Calculations on hBN with C on B(0,0) B(0,1) B(1,1) B(1,2) N(0,0) N(0,1) N(1,1) N(1,2) at (+1.8, +0.2)% strain with r2SCAN ΔSCF energy and orbital transition dipole, with a fixed refractive index yield a τ$_{rad}$ of 3.31 ns.